Calculations on a sheet of WPCl (+4% biaxial strain in its plane) with DFT (PBEsol) yield an average nearest-neighbor distance ⟨dNN⟩ of 2.468 Å, a vertical distance between the top and bottom atoms of 3.237 Å, a shortest Cl–neighbor distance in the first coordination shell of 2.485 Å and a longest Cl bond length in the first coordination shell of 2.485 Å.

With DFT (PBE), we obtain for spinel CdGa2O4 (under uniaxial strain of +2% in the [110] direction, other dimensions fixed) an average nearest-neighbor distance ⟨dNN⟩ of 2.063 Å, a shortest Ga–neighbor distance in the first coordination shell of 2.042 Å and a longest Ga bond length in the first coordination shell of 2.061 Å.

With DFT (PBE), we obtain for BaCaZr2O6 (space group Fm-3m) an average nearest-neighbor distance ⟨dNN⟩ of 2.267 Å, an a of 8.374 Å and a ⟨d⟩ from the Zr site to its 6 NNs of 2.094 Å.

Calculations on Pd8PI (space group P-4) (+2% uniaxial strain along [110], other dimensions held) with DFT (PBE) yield an average nearest-neighbor distance ⟨dNN⟩ of 2.415 Å, a shortest Pd–neighbor distance in the first coordination shell of 2.354 Å and a longest Pd bond length in the first coordination shell of 2.423 Å.

Calculations on CsRbSiBrI5 (space group Imm2) (+2.4% biaxial (001) strain at constant perpendicular cell length) with DFT (r2SCAN) yield an average nearest-neighbor distance ⟨dNN⟩ of 2.937 Å, a shortest Rb–neighbor distance in the first coordination shell of 4.056 Å and a longest Rb bond length in the first coordination shell of 4.174 Å.

Calculations on Ag3Au3GaSb (space group R3m) (cell parameters taken from Ag3Cu3GaSb) with DFT (PBE) yield an average nearest-neighbor distance ⟨dNN⟩ of 2.723 Å and an average Au-site bond length (first coordination sphere) of 2.944 Å.

With DFT (PBEsol), we obtain for Si5C3Ge2 (space group Cm) (under uniaxial strain of +3.6% in the [001] direction, other dimensions fixed) an average nearest-neighbor distance ⟨dNN⟩ of 2.022 Å, a shortest C–neighbor distance in the first coordination shell of 1.863 Å and a longest C bond length in the first coordination shell of 1.960 Å.

With DFT (PBEsol), we obtain for CdVBiO6 (space group P-1) (cell parameters taken from CdTaVO6) an average nearest-neighbor distance ⟨dNN⟩ of 1.872 Å and a ⟨d⟩ from the Bi site to its 6 NNs of 2.106 Å.